| Formula | Space group | System | Method | Remark | Result |
|---|---|---|---|---|---|
| m-HfO2 | - | Si_Hf-Li_i, charge 0, spin 1/2, about C1 symmetry, nucleus: Si with 3 O at 1.64 to 1.67 Å and 1 Li at 2.36 Å, part of the defect and with the most spin | DFT-HSE06 | this charge is never the stable one | net spin within the atom's Voronoi cell 0.534 electrons; s-projected spin magnetization within the atom's PAW sphere 0.143 electrons; site-projected net spin of p character (PAW sphere) 0.178 electrons; N_d↑ − N_d↓ in the atom's PAW sphere 0.016 electrons |
| 3C-SiC | F-43m | Be on Si's site, 3C polytype, charge 0, spin 1, about C2v symmetry, nucleus: Si with 4 C at 1.87 to 1.90 Å, 1.87 Å from the atom with the most spin, mean of 2 alike | DFT-HSE06 | - | net spin within the atom's Voronoi cell 0.006 electrons; s-projected spin magnetization within the atom's PAW sphere -0.002 electrons; site-projected net spin of p character (PAW sphere) -0.003 electrons; N_d↑ − N_d↓ in the atom's PAW sphere 0.009 electrons |
| Si | - | Pt_Si-S_Si, charge -1, spin 1/2, about Cs symmetry, nucleus: Pt with 4 Si at 2.35 to 2.79 Å and 1 S at 2.40 Å, part of the defect and with the most spin | PBEsol on HSE06 geometries | this charge is never the stable one | net spin within the atom's Voronoi cell 0.166 electrons |
| ZnO | - | Ag_Zn-Mg_Zn, charge 0, spin 1/2, about C1 symmetry, nucleus: Ag with 4 O at 2.08 to 2.29 Å, part of the defect and with the most spin | r2SCAN on HSE06 geometries | - | net spin within the atom's Voronoi cell 0.368 electrons |
| Ge | - | Al_Ge-N_Ge, at the measured lattice, charge -1, spin 1/2, about Cs symmetry, nucleus: Ge with 3 Ge at 2.45 to 2.46 Å, with the most spin | DD-PBE0 on HSE06 geometries | this charge is never the stable one | net spin within the atom's Voronoi cell 0.351 electrons |
| GaP | - | Cd_Ga-Cd_Ga, charge -1, spin 1/2, about C2v symmetry, nucleus: P with 3 Ga at 2.33 to 2.35 Å and 1 Cd at 2.53 Å, 3.92 Å from the atom with the most spin, mean of 2 alike | r2SCAN on HSE06 geometries | - | net spin within the atom's Voronoi cell 0.118 electrons |
| AlN | - | Y_Al-Y_Al, charge -1, spin 1/2, about Cs symmetry, nucleus: Y with 5 N at 2.15 to 3.03 Å, part of the defect and with the most spin, mean of 2 alike | PBEsol on HSE06 geometries | - | net spin within the atom's Voronoi cell 0.189 electrons |
| GaAs | - | point defect Ir_Ga, charge 0, spin 1, about Cs symmetry, nucleus: Ga with 4 As at 2.45 to 2.46 Å, 4.01 Å from the atom with the most spin, mean of 2 alike | r2SCAN on HSE06 geometries | the ground state is unsure | net spin within the atom's Voronoi cell 0.028 electrons |